Simulation summary

Compound & System & Functional & Remark & Result \\
\hline
OH-terminated amorphous InGaZnO$_4$ (6.9 OH nm⁻²) & reaction Hf(NMe2)4 → Hf(NMe2)3* + NMe2* (Hf(NMe2)4 = tetrakis(dimethylamido)hafnium), 1.16 nm² supercell & r2SCAN+rVV10 & crowded by its periodic images; one patch of a glass that a learned potential made; the saddle may be that of another motion; the slab has a lower form & d$_{TS}$(Hf–O) of the bond formed in the reaction 2.11 Å; d$_{TS}$(N–Ga) of the bond formed in the reaction 1.87 Å; d$_{TS}$(Hf–N) of the bond cleaved in the reaction 3.91 Å; lower bound on the saddle-point imaginary frequency 123 cm-1 \\
hydroxylated ZrO$_2$($\bar{1}$11) in the monoclinic phase, with 4.5 bridging OH/nm² & reaction HfCp(OMe)3 → Hf(C5H5)(OMe)2* + OMe* (with one of the surface's OH pulled off it and onto the Hf; HfCp(OMe)3 = (cyclopentadienyl)trimethoxohafnium), 1.33 nm² supercell & r2SCAN+rVV10 & - & d$_{TS}$(Hf–O) of the bond formed in the reaction 2.08 Å; d$_{TS}$(O–Zr) of the bond formed in the reaction 2.06 Å; d$_{TS}$(Hf–O) of the bond cleaved in the reaction 3.00 Å; lower bound on the saddle-point imaginary frequency 35 cm-1 \\